{"formula": "VB₄", "sg": "Immm", "xc": "r²SCAN", "volume per atom [A^3/atom]": 8}
{"formula": "La₄P₃Se", "sg": "I4/mmm", "xc": "LAK", "volume per atom [A^3/atom]": 29}
{"formula": "Sc₂HfGa", "sg": "P4/mmm", "xc": "SevenNet-l3i5 (machine-learned potential)", "volume per atom [A^3/atom]": 22}
{"formula": "SiSn", "sg": "R3̄m", "case": "+0.5% strain applied along the [0001] axis", "xc": "GFN1-xTB (tight binding)", "volume per atom [A^3/atom]": 27}